Computed values

HfMo2CN2 [I4mm], on the lattice of HfNb2CN2
functional: r2SCAN+D3(BJ)+SOC
density of states within about 0.2 eV of the Fermi level: 0.446 states/eV per atom

InAl4BiSb4 [Cm]
functional: DFT-PBEsol
bulk modulus: 49 GPa

TaVCu$_6$Zn$_4$ [#139], at 5 GPa
functional: DFT-r2SCAN
change in volume: -3.079 %

Ag$_3$VS$_3$Se [#160]
functional: DFT-PBEsol
remark: doubtful
mean electron mass: 4.07 electron masses

ordered GaP$_{0.2}$As$_{0.2}$Sb$_{0.6}$ [#160]
functional: SevenNet-0 (machine-learned potential)
remark: without LO-TO splitting
top optical phonon: 317 cm⁻¹

TiGaB [#187], +0.5% biaxial strain in the (0001) plane
functional: DFT (LDA)
remark: without LO-TO splitting
top optical phonon: 638 cm⁻¹

CuNb2Sb3 [P-4m2]
functional: DFT-HSE06
volume: 19.5 Å³ per atom

Zn$_3$Y [#221]
functional: DFT-r2SCAN
lowest optical phonon at the zone centre (negative if imaginary): 51.37 cm⁻¹